Calculations on neutral interstitial tellurium (Te$_{\mathrm{i}}$) in Cd$_{5}$HgSeTe$_{5}$ in P3m1 (36-atom cell, from the pure elements) with r2SCAN yield a defect formation enthalpy ΔH$_{f}$ of 1.2 eV.
Calculations on a neutral Sr-on-Ag antisite (site 3 of 3) in SrAg6As2 in P4/mmm (36-atom cell, from the pure elements) with r2SCAN yield a defect formation enthalpy ΔH$_{f}$ of -0.5 eV.
Calculations on a neutral tantalum-on-molybdenum antisite (Ta$_{\mathrm{Mo}}$) in TaMoCN in P$\bar{3}$m1 (32-atom cell, from the pure elements) with r2SCAN yield a defect formation enthalpy ΔH$_{f}$ of -0.9 eV.
Calculations on a neutral interstitial boron atom (B$_{\mathrm{i}}$) in CrRu$_{2}$Co in P4/mmm (32-atom cell, from the pure elements) with r2SCAN (remark: doubtful) yield a defect formation enthalpy ΔH$_{f}$ of 0.4 eV.